DFT results

Ga2VO4 (Imma) by r2SCAN+U+rVV10 -> density ρ 5.82 g/cm3, E_compound − E_competing phases 43 meV/atom, DOS(EF) 0.05 per eV per atom
VCa2O3 (Immm) by r2SCAN+U -> density ρ 3.82 g/cm3, E_compound − E_competing phases 126 meV/atom
calcium fluorotitanate (CaTiF6) (Fm-3m) by DFT (r2SCAN) -> density ρ 2.40 g/cm3, cohesion energy 5.42 eV per atom
K2Ga2Sb2O7 (P-3m1) by DFT (r2SCAN) -> density ρ 4.04 g/cm3, E_compound − E_competing phases -29 meV/atom, cohesion energy 4.34 eV per atom